1. S$_{2}$SeZn$_{3}$ in No. 156, -1.2% biaxial strain in the (11-20) plane: GLLB-SC direction-averaged hole mass m$_{h}$ (harmonic mean) 0.395 mₑ
2. sodium scandium chloride Na$_{3}$ScCl$_{6}$ in No. 14, -2.4% biaxial strain in the (001) plane: PBE energy relative to the unstrained structure 3.891 meV per atom, avg. in-plane stress (+ = tension) -1.072 GPa
3. HfZr5N6 in C2/m: PBEsol average DOS within approximately ±0.4 eV of the Fermi level 0.303 states/eV per atom
4. tetragonal La₃BiAl₂O₉ in P4/mmm: MACE-MPA-0 (machine-learned potential) lowest zone-centre optic mode frequency (negative when imaginary) -295.3 cm^-1
5. BiMnO$_{2}$S in No. 42: rev-vdW-DF2 average DOS within approximately ±0.4 eV of the Fermi level 0.291 states/eV per atom, largest local magnetic moment (spin contribution) 2.936 μ_B
6. lithium neodymium silver antimonide LiNd$_{2}$AgSb$_{4}$ in No. 115: PBE density ρ 7.185 g/cm^3, average nearest-neighbour interatomic distance 3.013 Å, lattice constant a 4.393 Å, unit-cell parameter c 10.66 Å, avg. NN distance at the Sb site (8 neighbors) 3.143 Å
7. lithium niobium bismuth oxide Li$_{2}$NbBiO$_{6}$ in No. 146: RPBE electron effective mass m* 0.69 mₑ
8. Ga$_{6}$NP$_{3}$Sb$_{2}$ in No. 156, on the lattice of Al6NP3Sb2: PBE (remark: doubtful) average DOS within approximately ±0.4 eV of the Fermi level 0.086 states/eV per atom
9. Ga$_{4}$GeTe$_{8}$ in No. 12: PBE+D3(BJ) average DOS within approximately ±0.4 eV of the Fermi level 0.250 states/eV per atom
10. Ta2W3MoN6 in P3m1, +1% biaxial strain in the (11-20) plane: PBE out-of-plane strain ε$_{⊥}$ for the (11-20) orientation -1.373 %
11. indium gallium arsenide InGaAs$_{2}$ in No. 156: HSE06 theoretical smallest direct gap 0.429 eV [experimental value: Ga0.5In0.5As (alloy, F-43m): band gap = 0.81 eV]
12. L21 AlCrFe$_{2}$: PBEsol average DOS within approximately ±0.2 eV of the Fermi level 1.005 states/eV per atom, average electron speed at the Fermi level 1.282 10⁵ m/s, spin polarization around the Fermi energy 81.59 %, largest local magnetic moment (spin contribution) 0.952 μ_B
13. GeSiSn in No. 44, -1.6% biaxial strain in the (100) plane: CHGNet 0.3.0 (machine-learned potential) (remark: doubtful: it relaxed to a cell whose proportions differ from the given one's by over 8%) energy relative to the unstrained structure 1.899 meV per atom, avg. in-plane stress (+ = tension) -0.689 GPa
14. Bi$_{4}$BrCl$_{3}$O$_{4}$ in No. 38, -3% biaxial strain in the (001) plane: vdW-DF2 theoretical band gap 2.68 eV
15. cinnabar-type HgO, +0.75% biaxial strain in the (0001) plane: GW (G₀W₀@PBE) theoretical band gap 2.19 eV [experimental value: unstrained HgO (montroydite, Pnma): band gap = 1.9 eV]
16. hafnium vanadium nitride HfVN$_{2}$ in No. 164: AM05 Fermi-level density of states 0.617 states/eV per atom, average electron speed at the Fermi level 2.803 10⁵ m/s, spin polarization around the Fermi energy 23.30 %, largest local magnetic moment (spin contribution) 0.787 μ_B
17. magnesium zinc selenide MgZn$_{5}$Se$_{6}$ in No. 156, +0.8% biaxial strain in the (10-10) plane: HSE06@PBE theoretical band gap 2.54 eV
18. calcium tungsten rhenium oxide Ca$_{2}$WReO$_{6}$ in No. 225: PBEsol density ρ 7.491 g/cm^3, average nearest-neighbour interatomic distance 2.113 Å, lattice constant a 7.853 Å, avg. NN distance at the Ca site (12 neighbors) 2.777 Å
19. CSi in No. 156: HSE06@PBE theoretical band gap 2.69 eV [experimental value: CSi (8H, P63mc): band gap = 2.86 eV (indirect, exciton gap)]
20. B4N3P in P-6m2: rev-vdW-DF2 (remark: without LO-TO splitting) highest-frequency Γ mode without LO–TO splitting 1646 cm^-1
21. GePt$_{4}$Si$_{3}$ in No. 6, -2% uniaxial strain along [100]: PBEsol mean atomic volume 15.1 Å3/atom
22. Zn4SnSiO8 in I-4: PBEsol density ρ 5.143 g/cm^3, average nearest-neighbour interatomic distance 1.839 Å, lattice constant a 7.163 Å, unit-cell parameter c 6.749 Å, avg. NN distance at the Sn site (4 neighbors) 1.946 Å
23. CsCl-type MgPd in No. 221, +1% uniaxial strain along [001]: EAM (force field) (remark: without LO-TO splitting) highest-frequency Γ mode without LO–TO splitting 282 cm^-1
24. Ca3TiCAs2 in P-6m2, at 1 GPa: SevenNet-l3i5 (machine-learned potential) (remark: not the ground state) mean atomic volume 22.5 Å3/atom
25. titanium vanadium oxide TiVO$_{4}$ in No. 8, +3% uniaxial strain along [010]: PBE largest local magnetic moment (spin contribution) 1.005 μ_B, energy relative to the unstrained structure 7.082 meV per atom, uniaxial stress σ (positive in tension) 6.502 GPa
26. titanium oxide TiO$_{2}$ in No. 137, on the lattice of HfO2: PBE (remark: without LO-TO splitting) highest-frequency Γ mode without LO–TO splitting 563 cm^-1 [experimental value: unstrained TiO2 (rutile, P42/mnm): highest zone-centre phonon = 826 cm⁻¹ (single crystal, B2g mode)]
27. Fe3Pt2Ni5 in C2/m: EAM (force field) compression modulus 178 GPa
28. tin germanide SnGe in No. 194: PBE enthalpy of formation 0.18 eV atom⁻¹
29. L10 FePt in No. 123, -1% biaxial strain in the (001) plane: MEAM (force field) energy relative to the unstrained structure 1.860 meV per atom, avg. in-plane stress (+ = tension) -2.311 GPa
30. ReMoO6 in P21/m: PBE average DOS within approximately ±0.4 eV of the Fermi level 0.212 states/eV per atom
31. cobalt nickel silicide CoNi$_{7}$Si$_{4}$ in No. 164, at 5 GPa: BLYP average DOS within approximately ±0.4 eV of the Fermi level 0.550 states/eV per atom
32. zinc-blende AlP in No. 216, on the lattice of GaP: GW (G₀W₀@PBE) theoretical band gap 2.38 eV [experimental value: unstrained AlP (F-43m): band gap = 2.42 eV (298 K)]